{"formula": "amorphous oxide with a metal composition of In:Ga:Zn = 3:1:2", "case": "H atom (neighbours Zn at 1.69 Å (which has 3 O), Zn at 1.96 Å (4 O); nearest O at 2.34 and 2.52 Å) with the most spin in its sphere at an O vacancy holding two H (charge +1; as two H on metals; the missing O was bonded to 2 In, 1 Ga and 1 Zn; nearest metals In at 2.1 Å, In at 2.1 Å, Ga at 2.3 Å, Zn at 2.8 Å and Ga at 3.3 Å)", "xc": "LAK on r2SCAN geometries", "remark": "a learned potential made the glass; this form is never the stable one in HSE06", "local s spin magnetization inside the PAW sphere [electrons]": 0.210}
{"formula": "rhombohedral tin triphosphide (SnP3)", "sg": "#166", "case": "r2SCAN structure", "xc": "PBEsol + Boltzmann transport with a constant mean free path", "remark": "not checked against measurements", "transverse orbital magnetoresistance ratio averaged over three axes for field times mean free path of 100 T nm [%]": 0.61, "transverse orbital magnetoresistance ratio averaged over three axes for field times mean free path of 1000 T nm [%]": 24, "orbital contribution to the longitudinal magnetoresistance at Bλ = 100 T nm, averaged over x, y and z [%]": 0.34, "orbital contribution to the longitudinal magnetoresistance at Bλ = 1000 T nm, averaged over x, y and z [%]": 15}